DFT results

Ga₄Al₂N₃P₃ (space group C222) by Hartree-Fock -> theoretical smallest direct gap 6.162 eV
Sc₆HfZrCu₄ (space group I4/mmm) by DFT-PBEsol -> theoretical band gap 0.00 eV
Hf₃ZrN₄Se₂ (space group Cm) by hybrid DFT (HSE06) -> density 9.303 g/cm³, mean distance to the nearest neighbour 2.283 Å, lattice constant a 14.66 Å, lattice constant b 3.615 Å, lattice constant c 6.260 Å, β of the conventional cell 115.3 °
zinc silicate (Zn₂SiO₄) (space group Imma) by DFT-PBEsol (remark: without LO-TO splitting) -> highest zone-center phonon 748 cm-1
TaNbRu₃Co₃ (space group P4mm) by DFT (LDA) -> volume 12.8 Å³/atom
YInGaAlN4 (space group Pm) by r2SCAN+D3(BJ) -> volume 13.4 Å³/atom
Ga₃AlN₂P₂ (space group P3m1) by DFT-PBEsol -> lowest optical phonon at the zone centre (negative if imaginary) 67.18 cm⁻¹
Sc₂Cu₂GeSn (space group P3m1) by PET-OMAD-S (machine-learned potential) -> lowest optical phonon at the zone centre (negative if imaginary) 113.4 cm⁻¹